Calculations on the gas-phase reaction Al(N(CH<sub>3</sub>)<sub>2</sub>)3 + F → Al(CH<sub>3</sub>NCH<sub>2</sub>)(N(CH<sub>3</sub>)<sub>2</sub>)2 + HF with collision theory for hard spheres 5 Å across (remark: not checked against measurements; no saddle was found, and the real rate may be far lower; the pair may be trapped as a complex) yield a log10 of an upper bound on the rate constant in cm³ molecule⁻¹ s⁻¹ (100 °C, high-pressure limit) of -9.3, a log10 of an upper bound on the rate constant in cm³ molecule⁻¹ s⁻¹ (200 °C, high-pressure limit) of -9.2, a log10 of an upper bound on the rate constant in cm³ molecule⁻¹ s⁻¹ (300 °C, high-pressure limit) of -9.2 and a log10 of an upper bound on the rate constant in cm³ molecule⁻¹ s⁻¹ (400 °C, high-pressure limit) of -9.1. Calculations on the gas-phase reaction Ir(hfac)(CO)<sub>2</sub> + CH<sub>3</sub>OH → Ir(CH<sub>3</sub>O)(CO)<sub>2</sub> + Hhfac (Hhfac: hexafluoroacetylacetone (enol), hfac: hexafluoroacetylacetonate) with collision-limit rate theory on r2SCAN-D4//ωB97X-D3(BJ) (remark: the same calculation in ωB97M-V missed its lab check on rates; no saddle was found, and the real rate may be far lower) yield a log10 of an upper bound on the rate constant in cm³ molecule⁻¹ s⁻¹ (100 °C, high-pressure limit) of -26.5, a log10 of an upper bound on the rate constant in cm³ molecule⁻¹ s⁻¹ (200 °C, high-pressure limit) of -22.5, a log10 of an upper bound on the rate constant in cm³ molecule⁻¹ s⁻¹ (300 °C, high-pressure limit) of -19.8 and a log10 of an upper bound on the rate constant in cm³ molecule⁻¹ s⁻¹ (400 °C, high-pressure limit) of -18.0. With collision-limit rate theory on CCSD(T)//ωB97X-D3(BJ), we obtain for the gas-phase abstraction reaction of TiCl<sub>4</sub> with GeH<sub>3</sub> to give TiCl<sub>3</sub> and GeH<sub>3</sub>Cl (remark: not checked against measurements; no saddle was found, and the real rate may be far lower) a log10 of an upper bound on the rate constant in cm³ molecule⁻¹ s⁻¹ (100 °C, high-pressure limit) of -9.5, a log10 of an upper bound on the rate constant in cm³ molecule⁻¹ s⁻¹ (200 °C, high-pressure limit) of -9.5, a log10 of an upper bound on the rate constant in cm³ molecule⁻¹ s⁻¹ (300 °C, high-pressure limit) of -9.4 and a log10 of an upper bound on the rate constant in cm³ molecule⁻¹ s⁻¹ (400 °C, high-pressure limit) of -9.4. Calculations on the gas-phase reaction Al(NH<sub>2</sub>)<sub>2</sub>Cl + NH<sub>3</sub> → Al(NH<sub>2</sub>)<sub>3</sub> + HCl with collision-limit rate theory on ωB97M-V//ωB97X-D3(BJ) (remark: this method missed its lab check on rates; no saddle was found, and the real rate may be far lower) yield a log10 of an upper bound on the rate constant in cm³ molecule⁻¹ s⁻¹ (100 °C, high-pressure limit) of -20.6, a log10 of an upper bound on the rate constant in cm³ molecule⁻¹ s⁻¹ (200 °C, high-pressure limit) of -18.2, a log10 of an upper bound on the rate constant in cm³ molecule⁻¹ s⁻¹ (300 °C, high-pressure limit) of -16.6 and a log10 of an upper bound on the rate constant in cm³ molecule⁻¹ s⁻¹ (400 °C, high-pressure limit) of -15.5. Calculations on the vapor-phase conversion of YCl<sub>3</sub> to Y(CH<sub>3</sub>CH(CH<sub>3</sub>)O)Cl<sub>2</sub> by protonolysis with CH<sub>3</sub>CH(CH<sub>3</sub>)OH (byproduct HCl) with collision-limit rate theory on PBE0-D3(BJ)//ωB97X-D3(BJ) (remark: the same calculation in ωB97M-V missed its lab check on rates; no saddle was found, and the real rate may be far lower; the pair may be trapped as a complex) yield a log10 of an upper bound on the rate constant in cm³ molecule⁻¹ s⁻¹ (100 °C, high-pressure limit) of -14.3, a log10 of an upper bound on the rate constant in cm³ molecule⁻¹ s⁻¹ (200 °C, high-pressure limit) of -13.4, a log10 of an upper bound on the rate constant in cm³ molecule⁻¹ s⁻¹ (300 °C, high-pressure limit) of -12.8 and a log10 of an upper bound on the rate constant in cm³ molecule⁻¹ s⁻¹ (400 °C, high-pressure limit) of -12.4. Calculations on the gas-phase reaction MoH<sub>2</sub>Cl<sub>2</sub> + H<sub>2</sub> → MoH<sub>3</sub>Cl + HCl with collision-limit rate theory on r2SCAN-D4//ωB97X-D3(BJ) (remark: the same calculation in ωB97M-V missed its lab check on rates; no saddle was found, and the real rate may be far lower) yield a log10 of an upper bound on the rate constant in cm³ molecule⁻¹ s⁻¹ (100 °C, high-pressure limit) of -29.2, a log10 of an upper bound on the rate constant in cm³ molecule⁻¹ s⁻¹ (200 °C, high-pressure limit) of -24.8, a log10 of an upper bound on the rate constant in cm³ molecule⁻¹ s⁻¹ (300 °C, high-pressure limit) of -21.9 and a log10 of an upper bound on the rate constant in cm³ molecule⁻¹ s⁻¹ (400 °C, high-pressure limit) of -19.9. Calculations on the ligand-exchange pathway from CuCl + Ga(CH<sub>3</sub>)<sub>3</sub> to Cu(CH<sub>3</sub>) + Ga(CH<sub>3</sub>)<sub>2</sub>Cl in the gas phase with collision-limit rate theory on r2SCAN-D4//ωB97X-D3(BJ) (remark: not checked against measurements; no saddle was found, and the real rate may be far lower; the pair may be trapped as a complex) yield a log10 of an upper bound on the rate constant in cm³ molecule⁻¹ s⁻¹ (100 °C, high-pressure limit) of -9.5, a log10 of an upper bound on the rate constant in cm³ molecule⁻¹ s⁻¹ (200 °C, high-pressure limit) of -9.5, a log10 of an upper bound on the rate constant in cm³ molecule⁻¹ s⁻¹ (300 °C, high-pressure limit) of -9.4 and a log10 of an upper bound on the rate constant in cm³ molecule⁻¹ s⁻¹ (400 °C, high-pressure limit) of -9.4. Calculations on the gas-phase oxidative addition Ru(Me-amd)2(CO) + SiH2Cl2 → RuH(Me-amd)2(SiHCl2)(CO) (Me-amd: N,N'-dimethylacetamidinate) with collision theory for hard spheres 5 Å across (remark: not checked against measurements; no saddle was found, and the real rate may be far lower; may be far slower at low pressure) yield a log10 of an upper bound on the rate constant in cm³ molecule⁻¹ s⁻¹ (100 °C, high-pressure limit) of -9.6, a log10 of an upper bound on the rate constant in cm³ molecule⁻¹ s⁻¹ (200 °C, high-pressure limit) of -9.5, a log10 of an upper bound on the rate constant in cm³ molecule⁻¹ s⁻¹ (300 °C, high-pressure limit) of -9.5 and a log10 of an upper bound on the rate constant in cm³ molecule⁻¹ s⁻¹ (400 °C, high-pressure limit) of -9.5. Calculations on the gas-phase ligand exchange WHCl4 + AlH3 → WH2Cl3 + AlH2Cl with collision theory for hard spheres 5 Å across (remark: not checked against measurements; no saddle was found, and the real rate may be far lower; the pair may be trapped as a complex) yield a log10 of an upper bound on the rate constant in cm³ molecule⁻¹ s⁻¹ (100 °C, high-pressure limit) of -9.4, a log10 of an upper bound on the rate constant in cm³ molecule⁻¹ s⁻¹ (200 °C, high-pressure limit) of -9.3, a log10 of an upper bound on the rate constant in cm³ molecule⁻¹ s⁻¹ (300 °C, high-pressure limit) of -9.3 and a log10 of an upper bound on the rate constant in cm³ molecule⁻¹ s⁻¹ (400 °C, high-pressure limit) of -9.2. With collision-limit rate theory on PBE0-D3(BJ)//ωB97X-D3(BJ), we obtain for the ligand-exchange pathway from MoHCl<sub>3</sub> + BH<sub>3</sub> to MoH<sub>2</sub>Cl<sub>2</sub> + BH<sub>2</sub>Cl in the gas phase (remark: not checked against measurements; no saddle was found, and the real rate may be far lower) a log10 of an upper bound on the rate constant in cm³ molecule⁻¹ s⁻¹ (100 °C, high-pressure limit) of -14.1, a log10 of an upper bound on the rate constant in cm³ molecule⁻¹ s⁻¹ (200 °C, high-pressure limit) of -12.8, a log10 of an upper bound on the rate constant in cm³ molecule⁻¹ s⁻¹ (300 °C, high-pressure limit) of -11.9 and a log10 of an upper bound on the rate constant in cm³ molecule⁻¹ s⁻¹ (400 °C, high-pressure limit) of -11.3. With collision-limit rate theory on CCSD(T)//ωB97X-D3(BJ), we obtain for the gas-phase ligand exchange HfHF3 + AlH3 → HfH2F2 + AlH2F (remark: not checked against measurements; no saddle was found, and the real rate may be far lower; the pair may be trapped as a complex) a log10 of an upper bound on the rate constant in cm³ molecule⁻¹ s⁻¹ (100 °C, high-pressure limit) of -14.5, a log10 of an upper bound on the rate constant in cm³ molecule⁻¹ s⁻¹ (200 °C, high-pressure limit) of -13.2, a log10 of an upper bound on the rate constant in cm³ molecule⁻¹ s⁻¹ (300 °C, high-pressure limit) of -12.4 and a log10 of an upper bound on the rate constant in cm³ molecule⁻¹ s⁻¹ (400 °C, high-pressure limit) of -11.8. With collision-limit rate theory on PBE0-D3(BJ)//ωB97X-D3(BJ), we obtain for the gas-phase protolysis Ti(NH2)2F2 + NH3 → Ti(NH2)3F + HF (remark: the same calculation in ωB97M-V missed its lab check on rates; no saddle was found, and the real rate may be far lower) a log10 of an upper bound on the rate constant in cm³ molecule⁻¹ s⁻¹ (100 °C, high-pressure limit) of -24.2, a log10 of an upper bound on the rate constant in cm³ molecule⁻¹ s⁻¹ (200 °C, high-pressure limit) of -21.1, a log10 of an upper bound on the rate constant in cm³ molecule⁻¹ s⁻¹ (300 °C, high-pressure limit) of -19.0 and a log10 of an upper bound on the rate constant in cm³ molecule⁻¹ s⁻¹ (400 °C, high-pressure limit) of -17.5. With collision-limit rate theory on r2SCAN-D4//ωB97X-D3(BJ), we obtain for the vapor-phase conversion of ScBr<sub>3</sub> to Sc(CH<sub>3</sub>CH(CH<sub>3</sub>)O)Br<sub>2</sub> by protonolysis with CH<sub>3</sub>CH(CH<sub>3</sub>)OH (byproduct HBr) (remark: the same calculation in ωB97M-V missed its lab check on rates; no saddle was found, and the real rate may be far lower; the pair may be trapped as a complex) a log10 of an upper bound on the rate constant in cm³ molecule⁻¹ s⁻¹ (100 °C, high-pressure limit) of -11.0, a log10 of an upper bound on the rate constant in cm³ molecule⁻¹ s⁻¹ (200 °C, high-pressure limit) of -10.8, a log10 of an upper bound on the rate constant in cm³ molecule⁻¹ s⁻¹ (300 °C, high-pressure limit) of -10.7 and a log10 of an upper bound on the rate constant in cm³ molecule⁻¹ s⁻¹ (400 °C, high-pressure limit) of -10.6. With collision-limit rate theory on PW6B95-D3(BJ)//ωB97X-D3(BJ), we obtain for the ligand-exchange pathway from TaHCl<sub>4</sub> + BH<sub>3</sub> to TaH<sub>2</sub>Cl<sub>3</sub> + BH<sub>2</sub>Cl in the gas phase (remark: not checked against measurements; no saddle was found, and the real rate may be far lower; the pair may be trapped as a complex) a log10 of an upper bound on the rate constant in cm³ molecule⁻¹ s⁻¹ (100 °C, high-pressure limit) of -15.0, a log10 of an upper bound on the rate constant in cm³ molecule⁻¹ s⁻¹ (200 °C, high-pressure limit) of -13.6, a log10 of an upper bound on the rate constant in cm³ molecule⁻¹ s⁻¹ (300 °C, high-pressure limit) of -12.6 and a log10 of an upper bound on the rate constant in cm³ molecule⁻¹ s⁻¹ (400 °C, high-pressure limit) of -12.0. Calculations on the gas-phase reaction ZrH<sub>2</sub>Cl<sub>2</sub> + H<sub>2</sub> → ZrH<sub>3</sub>Cl + HCl with collision-limit rate theory on CCSD(T)//ωB97X-D3(BJ) (remark: the same calculation in ωB97M-V missed its lab check on rates; no saddle was found, and the real rate may be far lower) yield a log10 of an upper bound on the rate constant in cm³ molecule⁻¹ s⁻¹ (100 °C, high-pressure limit) of -38.0, a log10 of an upper bound on the rate constant in cm³ molecule⁻¹ s⁻¹ (200 °C, high-pressure limit) of -31.7, a log10 of an upper bound on the rate constant in cm³ molecule⁻¹ s⁻¹ (300 °C, high-pressure limit) of -27.6 and a log10 of an upper bound on the rate constant in cm³ molecule⁻¹ s⁻¹ (400 °C, high-pressure limit) of -24.7. Calculations on the gas-phase ligand exchange WH2(O)Cl2 + AlH3 → WH3(O)Cl + AlH2Cl with collision theory for hard spheres 5 Å across (remark: not checked against measurements; no saddle was found, and the real rate may be far lower) yield a log10 of an upper bound on the rate constant in cm³ molecule⁻¹ s⁻¹ (100 °C, high-pressure limit) of -9.4, a log10 of an upper bound on the rate constant in cm³ molecule⁻¹ s⁻¹ (200 °C, high-pressure limit) of -9.3, a log10 of an upper bound on the rate constant in cm³ molecule⁻¹ s⁻¹ (300 °C, high-pressure limit) of -9.3 and a log10 of an upper bound on the rate constant in cm³ molecule⁻¹ s⁻¹ (400 °C, high-pressure limit) of -9.2.